Calculated properties

## oxygen interstitial (O_i) in a-In-Ga-Zn-O with In:Ga:Zn = 1:3:2, at a site where it rests at charge 0 as a peroxide ion, with O bonded to Ga at 1.87 Å, Zn at 2.13 Å, In at 2.46 Å, and O bonded to In at 2.18 Å, In at 2.26 Å
r2SCAN meta-GGA results
remark: a learned potential made the glass; not checked against measurements, and a related check on crystals missed; a single hole may be bound too weakly; one site in one model
E_CBM - E(0/−): 0.81 eV
E_CBM - E(−/2−): 1.12 eV
E(0/−) - E_VBM: 0.84 eV
E(−/2−) - E_VBM: 0.52 eV

## the gas-phase dissociative electron attachment e⁻ + GaMe2(NSi2H6) → GaMe2⁻ + NSi2H6
PBE0-D3(BJ)//ωB97X-D3(BJ) results
remark: not checked against measurements
0 K thermochemical threshold energy: 3.27 eV

## CH3O* dissociation to HCHO* + H* over the hexagonal MoSi2(10-11) surface with Si termination
RPBE//rev-vdW-DF2 results
remark: not checked against measurements
reaction energy with each species adsorbed separately: 0.08 eV

## amorphous phase of In-Ga-Zn-O with 1:1:2 cation stoichiometry, Zn atom (bonded to 4 O at 1.87 to 2.17 Å), defect-free, quenched sample 1
HSE06 on r2SCAN geometries results
remark: such values missed their lab check; a learned potential made the glass; the sign means little, as η is near 1
⁶⁷Zn quadrupole coupling constant (C_Q): 29.3 MHz